{"formula": "GaAsS2Se2", "sg": "P2/m", "xc": "PBEsol", "remark": "doubtful: it includes the strain energy of another functional's geometry", "enthalpy of formation [eV atom⁻¹]": -0.18}
{"formula": "Bi4PO4I", "sg": "C2/m", "xc": "LDA", "remark": "doubtful: the gap is so narrow that the bands may be inverted", "reciprocal of the direction-averaged inverse hole effective mass [m₀]": 0.392}